Computed values

ordered KBr$_{0.5}$I$_{0.5}$ (space group P4/mmm, #123) was studied in DFT (LDA), where its formation energy from the elements equals -1.8 eV/atom. Within DFT-PBEsol, MoNbCo2Si4 (space group P-4m2) is found to have a formation energy from the elements of -0.3 eV/atom. Cu$_{2}$NCl (space group P$\bar{6}$m2, #187) was studied in SevenNet-l3i5 (machine-learned potential) (remark: doubtful: it includes the strain energy of another functional's geometry), where its formation energy from the elements equals 0.5 eV/atom. Rh2CuNiAl2 (space group Cmmm) was studied in PET-OMat-S (machine-learned potential), where its formation energy from the elements equals -0.3 eV/atom. InTeF (space group P$\bar{1}$, #2) was studied in PBEsol+D3 (remark: doubtful: it includes the strain energy of another functional's geometry), where its formation energy from the elements equals -1.2 eV/atom. Y$_{2}$PdMn$_{3}$Ga$_{4}$ (space group P$\bar{4}$m2, #115) was studied in r²SCAN+rVV10, where its formation energy from the elements equals -0.5 eV/atom. Within SevenNet-l3i5 (machine-learned potential), Fe5PtPd3Ni (space group P4mm) is found to have a formation energy from the elements of -0.1 eV/atom. Within DFT-r2SCAN, Li2ReBr6 (space group P-31m) (remark: not the ground state; doubtful: it includes the strain energy of another functional's geometry) is found to have a formation energy from the elements of -1.2 eV/atom. Within mBEEF, Li3SbO4 (space group I4/mmm) is found to have a formation energy from the elements of -2.0 eV/atom. Within MS1, MgIrZn$_{2}$O$_{6}$ (space group R3, #146) (remark: doubtful: it includes the strain energy of another functional's geometry) is found to have a formation energy from the elements of -1.3 eV/atom. GeBiSbTe4 (space group P21/m) was studied in rev-vdW-DF2, where its formation energy from the elements equals -0.2 eV/atom. Within DFT (LDA), NiCuZn$_{2}$Se$_{4}$ (space group I$\bar{4}$2m, #121) is found to have a formation energy from the elements of -0.2 eV/atom. Sc$_{2}$Ti$_{2}$BiSb (space group Cmmm, #65) was studied in DFT-PBEsol, where its formation energy from the elements equals -0.6 eV/atom. Within PET-OMat-S (machine-learned potential), Pb$_{3}$S$_{2}$Te (space group C2/c, #15) is found to have a formation energy from the elements of -0.5 eV/atom. LiNi$_{2}$IO$_{6}$ (space group R3, #146) was studied in DFT-PBEsol, where its formation energy from the elements equals -0.9 eV/atom. Within DFT-r2SCAN, ordered Sn$_{0.3125}$Ge$_{0.25}$Si$_{0.4375}$ (space group Pm, #6) is found to have a formation energy from the elements of 0.2 eV/atom.